First-principles data

With r²SCAN, we obtain for Fe at the coincidence interface of Ru(0001) with β-Si3N4(0001) (solute coverage 1 atom per 1.58 nm², 25:3 coincidence cell, 30° rotation, Si3N4 strained 2.6% and 2.6%) (remark: not checked against measurements; an idealized interface, with no sites tried inside the Si3N4; the fracture surfaces are metastable) a free-surface segregation energy of a substitutional solute in ruthenium, segregated to the Ru fracture surface (negative if bound) of -0.56 eV.
With r²SCAN, we obtain for Mn at the coincidence interface of Ru(0001) with N-terminated wurtzite AlN(000-1) (one solute atom per 0.76 nm², matched at 4:3 surface cells, rotated by 30°, AlN strained by 0.5% and 0.5%) (remark: not checked against measurements; an idealized interface, with no sites tried inside the AlN) a free-surface segregation energy of a substitutional solute in ruthenium, segregated to the Ru fracture surface (negative if bound) of -0.70 eV.